Calculated properties

Task: estimate the rev-vdW-DF2 result for the C adatom on Mo(100) (C at its most stable site, 1.3 atoms/nm²).
Answer: C vibrational frequency (lowest of three modes, frozen lattice) 476 cm^-1, C local vibrational mode (LVM) frequency, middle of three, host frozen 477 cm^-1 and highest of the three vibrational frequencies of C (host atoms fixed) 546 cm^-1